Crystal & Case & Functional & Remark & Result \\
\hline
the gas-phase dissociation Co(CO)2(NO)(NH3) → Co(CO)2(NH3) + NO & - & B2GP-PLYP-D3(BJ)//ωB97X-D3(BJ) & not checked against measurements; spin-contaminated & bond dissociation energy D_0 2.12 eV \\
SiO₂/Si(001) (model 3) & O atom (bonded to 2 Si at 1.62 Å with an angle of 135°; 2.0 Å from the defect's centre; 3.0 Å into the amorphous SiO2 from the interface) at a Si dangling bond (backed by three O) with added F (charge 0; 3.9 Å into the amorphous SiO2 from the interface) in a stack & HSE06 ΔSCF & atoms' shifts narrowly missed their lab check; one small model of the interface & O 1s chemical shift relative to the same atom in the absence of the defect 0.28 eV \\
amorphous In-Ga-Zn oxide (In:Ga:Zn = 2:2:1) & O atom (bonded to 2 In and 1 Ga at 1.89 to 2.31 Å), defect-free, quenched sample 1 & HSE06 on r²SCAN geometries & such values missed their lab check; a learned potential made the glass & nuclear quadrupole coupling constant C_Q of ¹⁷O -3.81 MHz \\
Si–Si bond cleavage by water in the Si cluster model SiH₂(OH)-SiF₃ in the aqueous phase & pure water, 3 explicit water molecules added, via the associative pathway & ωB97M-V/SMD//B3LYP-D4 & this method missed its lab check; the change with temperature is unreliable & Δ‡G at 80 °C (greatest increase from the reactants or any preceding local minimum) 58.1 kJ/mol; log10 k (Eyring, per bond, k in s⁻¹, 80 °C, pure water) 4.3; Δ‡G at 160 °C (greatest increase from the reactants or any preceding local minimum) 71.1 kJ/mol; log10 k (Eyring, per bond, k in s⁻¹, 160 °C, pure water) 4.4 \\
wurtzite MgO with 1 Be for Mg in 16 formula units & at equilibrium lattice parameters & GGA-PBEsol & not checked against measurements; the wurtzite cell's phonons weren't tested & energy relative to the rock-salt phase 101.9 meV per formula unit \\
loss of one H atom from adsorbed HN(CH₃)₂ to the surface, forming N(CH₃)₂* and H*, on Si-terminated Mo₃Si(110) & - & rev-vdW-DF2 & - & dTS(N-H), breaking bond 1.57 Å; ν‡ (magnitude of the imaginary frequency, fixed slab) 1234 cm-1; transition-state net Bader charge of the adsorbate -0.59 e; ZPE correction to Ea,fwd -0.27 eV \\
aqueous conversion of [Ti(C2H7O7P2)(OH)(H2O)3]²⁺ (octahedral, singlet, ligand bound by 2 phosphoryl O, protonated at alcohol O and phosphoryl O ×3) to [Ti(C2H8O7P2)(OH)2(H2O)3]²⁺ (octahedral, singlet, ligand bound by 1 phosphoryl O, protonated at alcohol O and phosphoryl O ×4) & balanced by liquid water; ligand, in any protonation state: 1-hydroxyethane-1,1-diphosphonate & PBE0-D3(BJ)/SMD//B3LYP-D4 with no outer waters & not checked against measurements & standard-state Gibbs free energy change (25 °C) 22.0 kJ/mol \\
GaF₃(011̄2) surface at its five-coordinated site & reaction Ga(hfac)* + 2 F* → Ga vacancy + GaF2(hfac)(g) at a top Ga atom (originally bonded to 5 F), 2.01 nm² supercell & ωB97M-V//r²SCAN+rVV10 & not checked against measurements & energy required for desorption of the etch product 4.72 eV \\
CCHCHCHC/γ-TiAl(110) (Al-terminated) & - & RPBE//rev-vdW-DF2 & the same calculation in rev-vdW-DF2 missed its lab check & ΔE_form (ref. CH₄(g) and H₂(g)) 6.49 eV \\
gas-phase dissociative ionization e⁻ + GaMe2(OiPr) → GaMe(OiPr)⁺ + CH3 + 2 e⁻ & - & CCSD(T)//ωB97X-D3(BJ) & not checked against measurements & thermochemical threshold at 0 K 9.60 eV \\
gaseous OsCp & name: (cyclopentadienyl)osmium & CCSD(T)//ωB97X-D3(BJ) & not checked against measurements; a structure keeps a stray imaginary mode & adiabatic ionization energy 6.22 eV; vertical electron affinity 0.67 eV \\
gaseous Fe(guan)3 & guan: N,N'-diisopropyl-2-dimethylamidoguanidinato & ωB97M(2)//PBE0-D3(BJ) & a ground state's spin is unsure & energy of the doublet relative to the sextet -23.7 kJ/mol; energy of the quartet relative to the sextet 32.0 kJ/mol \\
low-density a-InGaZnO₄ (5.53 g/cm³) with interstitial Cl & at a site where it rests at charge -1 as a chloride ion, with Cl bonded to Zn at 2.32 Å, Fermi level at the conduction band minimum, against ½Cl2 & DD-PBE0 & a learned potential made the glass; not checked against measurements; one site in one model & E^f (q = -1) -1.66 eV \\
hydroxylated α-cristobalite SiO₂(101) with 4.9 single silanols per nm² & etch step (*NH)(*O)2SiF + CH3F(g) → (*O)2SiF2···*NH(CH3) (CH3F adding across the Si-N back bond; NH in place of one of the site's O neighbours), 1.63 nm² supercell & RPBE//r²SCAN+rVV10 & not checked against measurements & adsorption energy of the unreacted molecule (negative = exothermic) 0.02 eV; ΔE_rxn (separated reactants → product) 0.41 eV \\
amorphous Al2O3 with 7.2 OH per nm² & Cl atom (in Cl3Hf; bonded to Hf, and to Al of the surface) of the adsorbed product of the step O-H* + HfCl4 → O-HfCl3* + HCl, coverage 0.90 per nm² & r²SCAN on r²SCAN+rVV10 geometries & one small patch, and a learned potential made the glass; the surface is metastable, as it has a lower form; the product may have lower forms & initial-state Bader charge of Cl (no core hole) -0.75 e; Bader charge of Cl with the core hole (hole charge included) 0.01 e; extra electrons in the adsorbate's Bader volumes with the core hole relative to the ground state (overestimate of charge transfer) 0.16 \\
cyclo[C(C)CCHCHCHCH]* on Mo(110) & - & rev-vdW-DF2 & - & net adsorbate charge (Bader partitioning of the electron density) -1.95 e; ΔΦ upon adsorption (1 adsorbate per 1.12 nm²) -0.30 eV; largest harmonic frequency of the adsorbed species 3072 cm-1 \\
Cd adatom on freestanding h-BN (monolayer) with a four-atom pore, made by removing one N and its three neighbours, with each of the 6 rim atoms capped by a single H & - & r²SCAN+rVV10 & this method missed its lab check & binding energy at the global-minimum site with respect to the free atom, positive if bound 0.23 eV; transition-state energy for penetration relative to the free atom 1.95 eV; adsorption energy at the most stable site relative to bulk Cd, negative if more stable than the bulk 1.10 eV; ΔETS for passing through the sheet (ref. bulk Cd) 3.27 eV; energy at the most stable site relative to an adatom on the pristine sheet -0.06 eV; energy of the penetration transition state referenced to the adatom on the pristine sheet 2.12 eV \\
monoclinic hafnia & H-C pair (Hᵢ–C_O), -1 charge state, on the oxygen site with 4 hafnium neighbors between 2.14 and 2.25 Å & r²SCAN & such values missed their lab check, which had only other elements; the frozen core may make Hf's shifts 10 to 20% too large & initial-state Hf 4f core-level binding energy shift relative to the pristine crystal for an atom 2.1 Å from the defect center -0.65 eV; initial-state Hf 4f core-level binding energy shift relative to the pristine crystal for an atom 2.2 Å from the defect center -0.53 eV; initial-state Hf 4f core-level binding energy shift relative to the pristine crystal for an atom 2.3 Å from the defect center -0.60 eV; initial-state Hf 4f core-level binding energy shift relative to the pristine crystal for an atom 2.7 Å from the defect center -0.47 eV \\
La,Cl-codoped monoclinic ZrO₂ (P21/c) with La on 3.12% of cation sites and Cl on 1.56% of anion sites & zero external stress, random alloy modelled by one Zr₃₁LaO₆₃Cl SQS & r²SCAN+rVV10 & - & density (ρ) 5.863 g cm⁻³; effective polar phonon wavenumber 336 cm-1 \\
decomposition of surface-bound CH₂C(C)C(CH)CH₂ to surface-bound CH₂C(C)C(C)CH₂ and hydrogen adatom on Ru(101̄5) & - & optB88-vdW//rev-vdW-DF2 & the same calculation in rev-vdW-DF2 missed its lab check & activation energy from the adsorbed reactant 0.42 eV \\
2H-WSe₂:Ta (P63/mmc, [Ta] = 6.7×10²⁰ cm⁻³, 4.17% of W sites) & layered bulk, periodic dopants (q = 0), undoped r2SCAN+rVV10 cell, w/o SOC & r²SCAN on r²SCAN+rVV10 geometries & the same calculation in HSE06 missed its lab check & Drude effective mass for an equal density of holes in the rigid bands of the undoped host 0.858 m₀; unscreened Drude plasma frequency of the pure host with equivalent rigid-band hole doping 1.04 eV \\
an As vacancy near the interface of Al2O3 on cation-terminated In0.5Ga0.5As(001) & 4.8 Å into the In0.5Ga0.5As from interface 2, the lower cation-terminated (001) face of In0.5Ga0.5As against Al2O3, at a site bonded to 2 Ga + 2 In & HSE06 & one site in one model; one charge is only metastable; this method missed its lab check; includes rebonding & trap energy ET − Ev in In₀.₅Ga₀.₅As band-edge reference, vertical transition +2 → +1 0.42 eV; Franck-Condon shift in the final state of the +2 → +1 charge transition 0.89 eV; configuration coordinate displacement ΔQ for the +2/+1 transition 15.8 amu^½ Å \\
a-InGaZnO (In:Ga:Zn = 3:1:2) & In atom (bonded to 6 O; to 5 O without the defect; 2.59 Å from the defect) at interstitial H (charge -1; as a hydroxyl; nearest metals In at 2.6 Å, In at 2.7 Å, In at 3.0 Å, In at 3.0 Å and In at 3.1 Å) & r²SCAN & such values missed their lab check, which had only other elements; a learned potential made the glass; the structure isn't a minimum in HSE06; it may ionize in a larger cell; metals trap two of the electrons, and in HSE06 such forms are almost never as stable as charge +1; includes a lasting rearrangement of the glass & ¹¹⁵In quadrupolar coupling constant C_Q 164 MHz; EFG asymmetry parameter η 0.65 \\
gaseous P(SiH3)⁻ & anion of: (silyl)phosphorus & ωB97M-V//ωB97X-D3(BJ) & - & spin multiplicity of the lowest electronic state 2 \\